First-principles data

betaII-lithium cobalt silicate, double counting: following, kelvin: 600 by PBEsol+DMFT at 600 K → mean lasting moment of the Co atoms by DMFT 2.9 μB
CoAl2O4 in Fd-3m, double counting: following, kelvin: 600 by PBEsol+DMFT at 600 K → mean lasting moment of the Co atoms by DMFT 2.9 μB
MgCoCl4 in P2/m, no. 10, double counting: following, kelvin: 600 by PBEsol+DMFT at 600 K → mean lasting moment of the Co atoms by DMFT 2.9 μB